DFT results

orthorhombic Y4Pd3Al [Pmm2] by r²SCAN → average Y Bader charge 1.60 e, average Pd Bader charge -1.80 e, average Al Bader charge -0.97 e
Na4NpSe5 [I4/m] by r2SCAN+rVV10 → average Na Bader charge 0.85 e, average Np Bader charge 1.86 e, average Se Bader charge -1.05 e
tetragonal Ca2Pd4GaGe3 [P-4m2] by r²SCAN → average Ca Bader charge 1.44 e, average Pd Bader charge -0.77 e, average Ga Bader charge 0.30 e, average Ge Bader charge -0.03 e
In3Ga9Sn2 [Immm] by r²SCAN → average In Bader charge 0.30 e, average Ga Bader charge -0.10 e, average Sn Bader charge 0.01 e
MgMoO4 [C2/c] by r2SCAN+rVV10 → average Mg Bader charge 1.78 e, average Mo Bader charge 2.81 e, average O Bader charge -1.15 e
orthorhombic SrLa2Se4 [Cmcm] by r2SCAN+rVV10 → average Sr Bader charge 1.55 e, average La Bader charge 1.85 e, average Se Bader charge -1.31 e
Li2Pt [P6/mmm] by r²SCAN → average Li Bader charge 0.85 e, average Pt Bader charge -1.70 e
tetragonal V3PdAu [I4mm] by r²SCAN → average V Bader charge 0.46 e, average Pd Bader charge -0.63 e, average Au Bader charge -0.74 e
monoclinic Tl2NdTbSe4 [P2/m] by r2SCAN+rVV10 → average Tl Bader charge 0.57 e, average Nd Bader charge 1.86 e, average Tb Bader charge 1.87 e, average Se Bader charge -1.22 e
monoclinic MgSbS2Cl [C2/m] by r2SCAN+rVV10 → average Mg Bader charge 1.71 e, average Sb Bader charge 1.34 e, average S Bader charge -1.10 e, average Cl Bader charge -0.85 e
orthorhombic Mg2Pt3Al5 [Cmc2_1] by r²SCAN → average Mg Bader charge 1.62 e, average Pt Bader charge -3.90 e, average Al Bader charge 1.69 e
orthorhombic VMoNiIr [Pmmm] by r²SCAN → average V Bader charge 1.08 e, average Mo Bader charge 0.51 e, average Ni Bader charge -0.33 e, average Ir Bader charge -1.26 e